DFT results

substitutional P on Si site 3 (1 Ti, 2 Ge and 2 Si neighbors) in plane 2 of the amorphous Ti0.62(Si,Ge)0.38/Si0.5Ge0.5 interface (sample 2) by a tunnelling model on HSE06 with spin–orbit coupling => base-10 logarithm of the contact resistivity in Ω·cm² -8.96
Se substituting for Si in the film (site 6, 7 Ti and 2 Si neighbors) of the amorphous Ti0.50Si0.50/Si contact (wide sample 3) by a tunnelling model on HSE06 with spin–orbit coupling => base-10 logarithm of the contact resistivity in Ω·cm² -9.22